| Crystal | Space group | Functional | Remark | Energy relative to the composition-weighted average of KNbO₃ and NaNbO₃ in their Pm3̄m forms [meV per atom] |
|---|---|---|---|---|
| KNaNb2O6 | P4/mmm | HSE06 | - | 1.546 |
| K₃NaNb₄O₁₂ | Im3̄m | AM05 | doubtful: it includes the strain energy of another functional's geometry | 0.942 |